A sheet of Bi₃SbTe₄Se₂ was studied in SevenNet-l3i5 (machine-learned potential), where its enthalpy of mixing from the two-dimensional end members Bi₃SbTe₆ and Bi₃SbSe₆ of the same structure type equals 13.35 meV atom⁻¹.